First-principles data

ScNi2Zn3 [P6/mmm]; r2SCAN; DOS at EF 0.59 per eV per atom